Computed values

* BeH2 (space group I-42d), (110) surface, 13.9 Å film: LDA electron affinity 2.50 eV
* (110)-oriented orthorhombic RbKAuAs surface (space group Ama2), t_film = 4.9 Å: HSE electron affinity 1.88 eV
* TaMo3ReS10, tungsten on the molybdenum site (site 3 of 3) in a sheet, substitution level 1/6: HSE electron affinity 4.48 eV
* (11-20)-oriented rhombohedral ordered Mg0.2Cd0.8Se0.4Te0.6 surface (space group R3m), t_film = 4.5 Å: GGA-PBEsol electron affinity 3.56 eV
* (11-20)-oriented trigonal SrFeO6I surface (space group P312), t_film = 7.8 Å: BLYP (remark: not the ground state) electron affinity 5.29 eV
* (100)-oriented orthorhombic K2TlPO4 surface (space group Imm2), t_film = 14.2 Å: r²SCAN+D4 electron affinity 2.37 eV
* KAgSe (space group P4/nmm), (100) surface, 8.9 Å film: HSEsol electron affinity 2.59 eV
* Hf2PtSe3Te3, nanosheet: HSE electron affinity 4.32 eV